Calculated properties

When monoclinic V2CuGa(010) (#11) (film thickness 9.4 Å) is calculated with DFT (LDA), the vacuum work function is 4.28 eV. When the (110) surface of RhPdZnAl (P4mm) (6.4 Å film) is calculated with HSE12s, the vacuum work function is 4.64 eV. We ran DFT (r2SCAN) on a (101) slab of NbPd (approximately 9 Å thick, {111} in cubic notation, with cadmium replacing the outermost niobium) and found that its vacuum work function is 4.26 eV. When rhombohedral La2AsTe(10-10) (#166) (film thickness 11.4 Å) is calculated with optB88-vdW, the vacuum work function is 3.54 eV. When the (110) surface of YIrGe (Pnma) (5.4 Å film) is calculated with DFT-PBEsol, the vacuum work function is 3.68 eV. When tetragonal Mn4Co3Ni(110) (#123) (film thickness 8.0 Å) is calculated with r2SCAN+rVV10, the vacuum work function is 4.41 eV. When cubic nickel diantimonide(001) (#205) (film thickness 9.3 Å) is calculated with HSE12s, the vacuum work function is 4.33 eV. We ran DFT-PBEsol on tetragonal Mg5In2Ga(100) (#139) (film thickness 11.1 Å) and found that its vacuum work function is 3.85 eV. When a (100) film of Pd4Au5 (about 8 Å thick ({110} on the underlying cubic axes), with Cu for the outermost Au) is calculated with hybrid DFT (HSE06), the vacuum work function is 4.72 eV. When tetragonal InSn2(001) (#139) (film thickness 7.4 Å) is calculated with DFT-PBEsol, the vacuum work function is 4.04 eV. We ran r2SCAN+SOC on orthorhombic YPd2Si(100) (#62) (film thickness 10.9 Å) and found that its vacuum work function is 4.45 eV. When a (110) film of Hf5In3 (about 11 Å thick ({100} on the underlying cubic axes), with Mg for the outermost In) is calculated with WC, the vacuum work function is 3.31 eV.